Formula  Space group  System  Method  Remark  Result
rutile SnO2  P42/mnm  ruthenium substituting for tin (Ru_{Sn}), charge 0, spin 1, about D2h symmetry, nucleus: Ru with 6 O at 1.98 to 2.01 Å, part of the defect and with the most spin  hybrid DFT (HSE06)  not checked against measurements  quadrupole coupling eQVzz/h of ¹⁰¹Ru 199 MHz; field-gradient asymmetry η 0.04
wurtzite GaN  P63mc  Ru on Ga's site, charge 0, spin 1/2, about Cs symmetry, nucleus: Ru with 4 N at 2.00 to 2.04 Å, part of the defect and with the most spin  r2SCAN on HSE06 geometries  not checked against measurements  quadrupole coupling eQVzz/h of ¹⁰¹Ru -159 MHz
tetragonal SrTiO3  I4/mcm  ruthenium substituting for titanium (Ru_{Ti}), charge -1, spin 1/2, about C4h symmetry, nucleus: Ru with 6 O at 1.99 to 2.03 Å, part of the defect and with the most spin  r2SCAN on HSE06 geometries  not checked against measurements; some of the distortion may be the host's own  quadrupole coupling eQVzz/h of ¹⁰¹Ru -141 MHz